With GGA-PBEsol, we obtain for the (100) surface of Rh₂Mo [Pnma, #62] (d_slab = 7.1 Å) a work function φ of 4.82 eV.
Calculations on the (101̄0) surface of AlZn₂Y₃Mg₃ [P6̄2m, #189] (d_slab = 6.6 Å) with LDA yield a work function φ of 3.36 eV.
With r²SCAN, we obtain for the (001) surface of Ir₈W [I4/mmm, #139] (d_slab = 7.7 Å) a work function φ of 5.41 eV.
Calculations on a 2D sheet of HfSeTe [C2/m, #12] (layer count 2) with LDA yield a work function φ of 5.14 eV.
Calculations on a thin film exposing the (112̄0) face of NiCoIn₂Sb₂ (~9 Å thick ({110} of the parent cubic lattice), outermost Co replaced by Ag) with GGA-PBEsol (remark: doubtful) yield a work function φ of 4.29 eV.
With GGA-PBEsol, we obtain for a (11-20) film of BaZnGe (about 9 Å thick, with La for the outermost Ba) a work function φ of 3.47 eV.
Calculations on the (001) surface of La5YIn6 [Immm] (8.2 Å film) with GGA-PBEsol yield a work function φ of 3.18 eV.
Calculations on a thin film exposing the (0001) face of InZr₃ (film thickness ~10 Å) with v2-sregTM yield a work function φ of 4.17 eV.
Calculations on the (001) surface of Ru₆ZrSc₅ [Immm, #71] (d_slab = 6.7 Å) with GGA-PBEsol yield a work function φ of 4.27 eV.
With TASK, we obtain for the (100) surface of SnInPd₂Sr [P4/nmm, #129] (d_slab = 4.7 Å) a work function φ of 2.77 eV.
With HSE06, we obtain for the (101̄0) surface of PdHfSi [P6̄2m, #189] (d_slab = 18.9 Å) a work function φ of 4.21 eV.
Calculations on the (001) surface of Pd4As [P-421c] (8.5 Å film) with r2SCAN+SOC yield a work function φ of 4.64 eV.
Calculations on a (0001) film of Cu3Sn (about 8 Å thick, with Al for the outermost Sn) with LDA yield a work function φ of 5.00 eV.
With GGA-PBEsol, we obtain for the (110) surface of Pd₂NbZr₃ [P4/mmm, #123] (d_slab = 9.5 Å) a work function φ of 3.95 eV.
Calculations on the (112̄0) surface of Nb₂Ta₆Ti [P3̄m1, #164] (d_slab = 4.6 Å) with GGA-PBEsol yield a work function φ of 4.62 eV.
Calculations on the (100) surface of SnZnTi₂ [I4/mmm, #139] (d_slab = 8.0 Å) with rVV10 yield a work function φ of 4.24 eV.
With LDA, we obtain for the (100) surface of Y2Sc2AlN5 [C2/m] (14.1 Å film) a work function φ of 3.20 eV.
With r²SCAN, we obtain for the (111) surface of Ni₂Si [Fm3̄m, #225] (d_slab = 6.1 Å) a work function φ of 4.43 eV. Experimentally, Ni2Si (Pnma) has a work function of 4.79 eV (polycrystal).
Calculations on the (110) surface of CoMoNb₂ [Fm3̄m, #225] (d_slab = 6.6 Å) with optPBE-vdW yield a work function φ of 4.68 eV.
Calculations on the (100) surface of SnPd₄ [Fdd2, #43] (d_slab = 4.8 Å) with HSE06 (remark: doubtful: the cells may differ in a second way, such as a distortion that only some of them made, so their differences needn't come from the stated change) yield a work function φ of 5.06 eV.
Calculations on the (110) surface of CsUAuTe3 [Cmcm] (8.4 Å film) with LDA yield a work function φ of 3.95 eV.
Calculations on a (101) film of Fe2Co4CGe2 (about 12 Å thick ({111} on the underlying cubic axes), with Rh for the outermost Co) with HSE06 (remark: doubtful) yield a work function φ of 4.57 eV.
Calculations on the (112̄0) surface of RuTi₄ [R3̄m, #166] (d_slab = 8.8 Å) with GGA-PBEsol yield a work function φ of 4.36 eV.
With HSEsol, we obtain for the (001) surface of Zr2O [Pnnm] (9.6 Å film) a work function φ of 3.15 eV.